Simulation summary

formula  symmetry  case  method  remark  γ_surf [J/m²]
Zr2TiN3  P-3m1  (10-10) surface, 5.5 Å film  PBE  doubtful: it includes the strain energy of another functional's geometry  2.7
HfO₄Sn(100) surface  Cmmm  13.7 Å film  SevenNet-0+D3(BJ) (machine-learned potential)  -  1.2